First-principles data

compound & space group & system & theory & magnetic moment per atom [Bohr magnetons per atom] \\
\hline
Co5AgCu & I4mm & - & r2SCAN & 1.33 \\
CrFeIr2 & P2/m & - & PBEsol & 0.25 \\
BaFePtP2 & F222 & -1.5% [110] uniaxial strain & HSE06 & 0.00 \\
HfFe2B2 & I4/mmm & +1.5% biaxial strain in (001), no Poisson relaxation & PBEsol & 0.00 \\